Calculations on a 2D slab of AlIn<sub>4</sub>GaSe<sub>6</sub> with PBE (remark: doubtful: the cell and its end members may not have kept one structure) yield a mixing enthalpy ΔH<sub>mix</sub> with respect to AlGa<sub>5</sub>Se<sub>6</sub> and AlIn<sub>5</sub>Se<sub>6</sub> in the same 2D structure of -0.851 meV atom⁻¹.